DFT results

InGaZnO₄ (amorphous, quench rate = 270 K/ps), Ga atom (bonded to 4 O; 3.84 Å from the defect) at interstitial H (charge -1; as a hydroxyl; nearest metals Zn at 2.5 Å, In at 2.7 Å, Ga at 2.9 Å, In at 3.0 Å and In at 3.0 Å); r²SCAN (remark: such values missed their lab check; a learned potential made the glass; it may ionize in a larger cell; metals trap two of the electrons, and in HSE06 such forms are almost never as stable as charge +1); ⁷¹Ga quadrupolar coupling constant C_Q: 14.7 MHz; quadrupolar asymmetry parameter ηQ: 0.06
amorphous In-Ga-Zn oxide (In:Ga:Zn = 1:4:1), Ga atom (bonded to 4 O; 3.73 Å from the defect) at interstitial H (charge -1; as a hydroxyl; nearest metals Ga at 2.4 Å, Zn at 2.5 Å, Zn at 2.5 Å, Ga at 2.8 Å and In at 3.0 Å); HSE06 on r2SCAN geometries (remark: such values missed their lab check; a learned potential made the glass; it may ionize in a larger cell; metals trap two of the electrons, and in HSE06 such forms are almost never as stable as charge +1; the sign means little, as η is near 1); ⁷¹Ga quadrupolar coupling constant C_Q: 15.5 MHz